amorphous 1:3:6 indium-gallium-zinc oxide, Zn atom (bonded to 4 O at 1.91 to 2.01 Å), quenched structure 7, no defects by LAK on r2SCAN geometries (remark: such values missed their lab check; a learned potential made the glass) => ⁶⁷Zn NQCC (C_Q) -15.5 MHz
amorphous gallium-zinc oxide (1:1 Ga:Zn), Zn atom (bonded to 4 O; 2.58 Å from the defect) at interstitial H (charge -1; as a hydroxyl; nearest metals Ga at 2.3 Å, Zn at 2.4 Å, Zn at 2.6 Å, Zn at 2.7 Å and Zn at 2.9 Å) by r2SCAN meta-GGA (remark: such values missed their lab check; a learned potential made the glass; metals trap two of the electrons) => ⁶⁷Zn NQCC (C_Q) -17.5 MHz, ηQ 0.70
amorphous gallium-zinc oxide (1:2 Ga:Zn), Zn atom (bonded to 4 O; 3.36 Å from the defect) at an O vacancy holding one H (charge +1; as H on metal; the missing O was bonded to 1 Ga and 2 Zn; nearest metals Ga at 1.7 Å, Zn at 2.0 Å, Zn at 2.1 Å, Ga at 3.0 Å and Zn at 3.4 Å) by HSE06 on r2SCAN geometries (remark: such values missed their lab check; a learned potential made the glass) => ⁶⁷Zn NQCC (C_Q) 14.3 MHz
amorphous indium-zinc oxide (1:5 In:Zn), Zn atom (neighbours O at 1.81, 1.90 and 1.94 Å; nearest metal Zn at 2.70 Å; 2.26 Å from the defect) at interstitial H (charge +1; as a hydroxyl; nearest metals Zn at 2.3 Å, Zn at 2.4 Å, Zn at 2.6 Å, Zn at 2.7 Å and Zn at 2.8 Å) by LAK on r2SCAN geometries (remark: such values missed their lab check; a learned potential made the glass; includes a lasting rearrangement of the glass) => ⁶⁷Zn NQCC (C_Q) 57.0 MHz, ηQ 0.52
amorphous gallium-zinc oxide (1:5 Ga:Zn), Zn atom (with a share of the trapped electrons; neighbours O at 1.99, 2.15 and 2.15 Å; nearest metal Zn at 2.42 Å; 1.63 Å from the defect) at an O vacancy (charge 0; the missing O was bonded to 1 Ga and 2 Zn; nearest metals Zn at 1.6 Å, Zn at 1.6 Å, Ga at 2.4 Å, Zn at 2.7 Å and Zn at 2.8 Å) by HSE06 on r2SCAN geometries (remark: such values missed their lab check; a learned potential made the glass) => ⁶⁷Zn NQCC (C_Q) -18.3 MHz, ηQ 0.62
amorphous In-Zn oxide (In:Zn = 1:3), Zn atom (bonded to 4 O; 3.42 Å from the defect) at an O vacancy (charge 0; the missing O was bonded to 1 In and 3 Zn; nearest metals Zn at 1.8 Å, Zn at 1.9 Å, In at 2.2 Å, Zn at 2.8 Å and Zn at 3.4 Å) by r2SCAN meta-GGA (remark: such values missed their lab check; a learned potential made the glass) => ⁶⁷Zn NQCC (C_Q) 16.0 MHz, ηQ 0.51
amorphous indium-zinc oxide (2:1 In:Zn), Zn atom (bonded to 4 O; 3.87 Å from the defect) at an O vacancy holding two H (charge 0; as two H on metals; the missing O was bonded to 4 In; nearest metals In at 2.1 Å, In at 2.3 Å, In at 2.4 Å, In at 2.8 Å and Zn at 3.7 Å) by LAK on r2SCAN geometries (remark: such values missed their lab check; a learned potential made the glass) => ⁶⁷Zn NQCC (C_Q) 15.8 MHz
amorphous In-Zn oxide (In:Zn = 1:2), Zn atom (neighbours O at 1.92, 1.93 and 1.94 Å; H at 1.64 Å; nearest metal In at 2.92 Å; 1.64 Å from the defect) at an O vacancy holding one H (charge +1; as H on metal; the missing O was bonded to 2 In and 1 Zn; nearest metals Zn at 1.8 Å, In at 2.0 Å, In at 2.3 Å, In at 3.2 Å and Zn at 3.5 Å) by r2SCAN meta-GGA (remark: such values missed their lab check; a learned potential made the glass; the sign means little, as η is near 1) => ⁶⁷Zn NQCC (C_Q) -10.1 MHz, ηQ 0.99
amorphous In-Ga-Zn oxide (In:Ga:Zn = 2:1:3), Zn atom (bonded to 4 O; 2.02 Å from the defect) at an O vacancy (charge +2; the missing O was bonded to 1 Ga and 2 Zn; nearest metals Zn at 2.0 Å, Ga at 2.4 Å, Zn at 2.7 Å, Zn at 2.8 Å and Ga at 3.3 Å) by LAK on r2SCAN geometries (remark: such values missed their lab check; a learned potential made the glass; includes a lasting rearrangement of the glass) => ⁶⁷Zn NQCC (C_Q) 27.0 MHz
amorphous 2:1:2 indium-gallium-zinc oxide, Zn atom (bonded to 4 O; 3.80 Å from the defect) at an O vacancy (charge +2; the missing O was bonded to 2 In and 1 Zn; nearest metals In at 1.7 Å, In at 2.4 Å, Zn at 2.8 Å, Ga at 3.1 Å and Zn at 3.5 Å) by LAK on r2SCAN geometries (remark: such values missed their lab check; a learned potential made the glass) => ⁶⁷Zn NQCC (C_Q) -17.4 MHz
amorphous indium-zinc oxide (1:1 In:Zn), Zn atom (bonded to 4 O; 3.19 Å from the defect) at an O vacancy with one H 4.1 Å away (charge -1; as H on metal; the missing O was bonded to 2 In and 2 Zn; the metals nearest to the vacant site are Zn at 1.6 Å, In at 1.8 Å, In at 2.5 Å, In at 3.1 Å and Zn at 3.3 Å) by r2SCAN meta-GGA (remark: such values missed their lab check; a learned potential made the glass; metals trap two of the electrons, and in HSE06 such forms are almost never as stable as charge +1) => ⁶⁷Zn NQCC (C_Q) 16.8 MHz, ηQ 0.16
amorphous InGaZnO4 of low density (5.24 g/cm³), Zn atom (bonded to 4 O; 1.80 Å from the defect) at an O vacancy (charge +2; the missing O was bonded to 1 In, 1 Ga and 1 Zn; nearest metals Zn at 1.8 Å, In at 2.3 Å, Ga at 2.5 Å, Ga at 3.5 Å and In at 4.0 Å) by LAK on r2SCAN geometries (remark: such values missed their lab check; a learned potential made the glass; includes a lasting rearrangement of the glass) => ⁶⁷Zn NQCC (C_Q) -22.4 MHz